DFT results

## rhombohedral PbSnTe2 (space group R-3m, No. 166)
DFT (PBE) results
remark: doubtful
hole effective mass (harmonic mean over directions): 0.080 m_0
experiment: Pb0.50Sn0.50Te (alloy, NaCl type, Fm-3m): hole mass 0.385 m_e (4.5e+20 carriers per cm³, 77 K, susceptibility mass, p-type, Drude fit, infrared reflectivity)

## monoclinic ordered In0.5Ga1.5O3 (space group Cm, No. 8), external pressure of 3 GPa
PBE+D3(BJ) results
remark: doubtful
hole effective mass (harmonic mean over directions): 0.862 m_0

## rhombohedral In3Ga2Al2P7 (space group R3m, No. 160), (10-10)-plane biaxial strain: +2.4%
DFT (LDA) results
hole effective mass (harmonic mean over directions): 0.204 m_0
strain-induced change in total energy: 11.73 meV atom⁻¹
avg. in-plane stress (+ = tension): 3.533 GPa

## wurtzite gallium arsenide (space group P6_3mc, No. 186), external pressure of 1 GPa
DFT (PBE) results
remark: doubtful: the gap is so narrow that the bands may be inverted
hole effective mass (harmonic mean over directions): 0.053 m_0
experiment: GaAs (phase not stated) at ambient pressure: hole mass 0.082 m_e (smallest effective mass)

## orthorhombic Cs2LiVS4 (space group Fddd, No. 70), +2.4% [010] uniaxial strain, lateral dimensions fixed
DFT (PBEsol) results
hole effective mass (harmonic mean over directions): 2.176 m_0
strain-induced change in total energy: 0.963 meV atom⁻¹
uniaxial stress σ (positive in tension): 0.508 GPa

## cubic K4SnS4 (space group P-43m, No. 215)
revPBE results
remark: doubtful
hole effective mass (harmonic mean over directions): 6.673 m_0

## monoclinic Mg2GeSiN4 (space group Pc, No. 7)
DFT (LDA) results
hole effective mass (harmonic mean over directions): 1.624 m_0

## half-Heusler HfPtSn
DFT (r2SCAN) results
hole effective mass (harmonic mean over directions): 0.379 m_0